With GGA-PBE, we obtain for Ga2AlSb3 [P3m1] (+1.6% biaxial strain in the (0001) plane) a calculated band gap Eg of 0.00 eV.